| formula | symmetry | method | mean distance from Cd to its 3 nearest neighbours [Å] |
|---|---|---|---|
| Zn$_{3}$CdAl$_{4}$As$_{4}$O$_{4}$ | #1 | HSE06 | 2.338 |